SnAuHo (P6_3mc, hexagonal) by r²SCAN => interband part of Im ε(ω) at a photon energy of 0.5 eV 0.59, interband part of Im ε(ω) at a photon energy of 0.75 eV 6.3, interband part of Im ε(ω) at a photon energy of 1 eV 17, interband part of Im ε(ω) at a photon energy of 1.25 eV 16, interband part of Im ε(ω) at a photon energy of 1.5 eV 14, interband part of Im ε(ω) at a photon energy of 2 eV 30